{"formula": "C dangling bond (backed by three Si, a C adatom over a second-layer C) with added SH near the interface of SiO2 on the polar faces of 4H-SiC", "case": "d = 0.4 Å into a-SiO2 from interface 1, 4H-SiC(0001) Si face / a-SiO2", "xc": "DFT-r2SCAN", "remark": "one site in one model; the site was built around H, so may be tight; a lower structure may be missing; the passivant also bonds to other atoms; the defect moves or rebonds away from this site; not checked against measurements", "binding energy with respect to a gas-phase SH radical, positive when bound, with charge q = +1 before and after [eV]": 2.09, "binding energy (positive if bound) relative to a free SH radical (Fermi level at the VBM of 4H-SiC) [eV]": 2.39, "binding energy (positive if bound) relative to a free SH radical (Fermi level at mid-gap of 4H-SiC) [eV]": 2.09}